Simulation summary

Formula  Case  Theory  Bader charge of Nb (average) [e]  Bader charge of Hf (average) [e]  Bader charge of Mg (average) [e]  Bader charge of O (average) [e]
tetragonal (P42/nmc) HfO2 with Mg on 3.12% of the cation sites and Nb on 6.25% of the cation sites  stress-free, one quasi-random Hf29Nb2MgO64 cell  r²SCAN+rVV10  2.85  2.74  1.77  -1.36